| Crystal | Case | Method | Remark | Arrhenius activation energy Ea with the adsorbed state as initial state, T = 250 °C [eV] | log10 of the rate constant from the adsorbed state in s⁻¹ at 250 °C |
|---|---|---|---|---|---|
| aminated m-HfO2(001) with 3.8 bridging NH2/nm² and 3.8 bridging OH/nm² | reaction O-H* + MoCl5 → O-MoCl4* + HCl, surface cell area 1.06 nm², p = 10 Pa | transition-state theory on rev-vdW-DF2//r²SCAN+rVV10 | this method missed its lab check on sticking probabilities; the adsorbed molecule has a nearly broken bond; the slab has a lower form; with estimated vibrations | 0.55 | 8.3 |